Compound & Symmetry & Functional & Result \\
\hline
FeMoRh$_{6}$ & P4/mmm & r2SCAN & bulk resistivity times mean free path along the axis where the product is largest 16.7 ×10⁻¹⁶ Ω m² \\
C$_{10}$H$_{22}$I$_{2}$N$_{10}$NiS$_{2}$ & P-1 & r2SCAN+rVV10 & average Bader volume of Ni 9.1 Å3; average Bader volume of C 10.1 Å3; average Bader volume of N 12.5 Å3; average Bader volume of H 5.3 Å3; average Bader volume of S 24.4 Å3; average Bader volume of I 56.1 Å3 \\
HgZnTe2 & Pna21 & r2SCAN+rVV10 & a-axis hole effective mass 0.60 m_0; hole effective mass along b 0.62 m_0; c-axis hole effective mass 0.98 m_0 \\
SbPF6 & Pm & r2SCAN+rVV10 & m$_{e}$* 2.50 m_0 \\
CdAl2Te2Se2 & P1 & r2SCAN+rVV10 & occupied Te 5p band centre relative to the VBM -1.84 eV; number of electrons in occupied 4p states per Se atom 4.7; occupied Se 4p band centre relative to the VBM -2.48 eV \\
AlCuY & Pnma & r2SCAN & ħω_p 3.34 eV; Fermi velocity v$_{F}$ (rms) 3.58 ×10⁵ m/s; figure of merit ρ$_{0λ}$ 17.0 ×10⁻¹⁶ Ω m²; ω$_{p}$,min 2.79 eV; largest principal value of ω$_{p}$ 4.18 eV; ρ$_{0λ}$ along the best axis 10.9 ×10⁻¹⁶ Ω m² \\
As$_{2}$Bi$_{2}$Pd$_{7}$Sn & I4/mmm & r2SCAN & electronic density of states at the Fermi level N(E$_{F}$) 0.29 per eV per atom \\
FI$_{5}$Tl$_{6}$ & C2/m & r2SCAN+rVV10 & heat of formation -0.87 eV/atom \\